AM05 gives Zr4CN3 [Amm2] an atomic volume of 12.4 A^3/atom. SCAN gives AlBN2 [R3m] (under 20 GPa pressure) an atomic volume of 7.6 A^3/atom. mBEEF predicts that BaBe2P2 [I4/mmm] has an atomic volume of 18.0 A^3/atom. HSE gives ordered InP0.25Sb0.75 [P3m1] an atomic volume of 32.6 A^3/atom. vdW-DF3-opt2 gives V3Zn [Pm-3n] an atomic volume of 13.1 A^3/atom. r2SCAN+D3(BJ) gives BaB2GeO6 [R-3] (under uniaxial strain of +1.5% in the [0001] direction) an atomic volume of 11.7 A^3/atom. SCAN predicts that Si3C [P3m1] (under 20 GPa pressure) (remark: doubtful: the cell's symmetry or starting geometry may have kept it from a lower structure) has an atomic volume of 11.8 A^3/atom. GGA-PBEsol gives ordered TlCl0.4Br0.6 [C2/m] an atomic volume of 33.8 A^3/atom.